Computed values

tetragonal Ca5Mg4Al (space group P4/mmm, No. 123), neutral Ca_Al defect, calculated in a cell of 40 atoms; r2SCAN; density of states within about 0.4 eV of the Fermi level 0.715 states/eV per atom
rhombohedral AlP3 (space group R-3m, No. 166); PBEsol; bulk modulus 80 GPa
monoclinic Nb4Au (space group C2/m, No. 12), (001) surface, 16.2 Å thin film; r2SCAN+rVV10; calculated band gap 0.00 eV
hexagonal TiTaAlN (space group P-6m2, No. 187), (11-20) surface, 6.0 Å thin film; r2SCAN+SOC; work function 3.58 eV
orthorhombic Mg2Pt5Au (space group Pbam, No. 55), neutral V_Mg defect, pure-element reservoirs, 32-atom supercell; r2SCAN; formation energy 3.27 eV
YLuNb2O8 (space group P2), neutral Nb vacancy (site 2 of 2), 24-atom cell; r2SCAN; largest shift of a host atom 0.188 Å
tetragonal LaCoPdP2 (space group P4/nmm, No. 129), (110) surface, 4.1 Å thin film; r2SCAN+rVV10; work function 3.42 eV
orthorhombic ordered In1.5Ga1.5S4 (space group Imm2, No. 44); MGGAC; density of states within about 0.4 eV of the Fermi level 0.270 states/eV per atom